DFT results

Formula, System, Theory, Remark, Length of the shortest nitrogen–silicon bond [angstrom], Maximum N–Si bond length [angstrom], Height h above the top non-H atom of the adsorbate-free slab [angstrom]
pristine β-Si3N4(0001), "N atom (in H6NSi3; bonded to 3 Si) of reacted trisilylamine (split into H6NSi3 (on N and Si) and 3 × H (on Si)), 0.67 nm⁻² coverage", r²SCAN+rVV10, "the surface is metastable, as it has a lower form; other products may be lower", 1.72, 1.76, 1.4